Calculated properties

When the B–Fe complex (B_Si–Fe_i) in diamond cubic Si (charge 0, spin 3/2, about C3v symmetry, nucleus: Si with 1 B at 2.13 Å, 3 Si at 2.37 to 2.47 Å and 1 Fe at 2.56 Å, 2.56 Å from the atom with the most spin, mean of 3 alike) is calculated with DD-PBE0 on HSE06 geometries, the Voronoi spin population of the atom is 0.017 electrons. We ran PBEsol on HSE06 geometries on the Ge–vacancy complex (Ge_Si–V_C) in 4H-SiC [P63mc] (4H polytype, charge +1, spin 1/2, on the hexagonal site of Si and the quasi-cubic site of C, about Cs symmetry, nucleus: Si with 3 C at 1.85 to 1.90 Å, with the most spin, mean of 2 alike) and found that its Voronoi spin population of the atom is 0.147 electrons.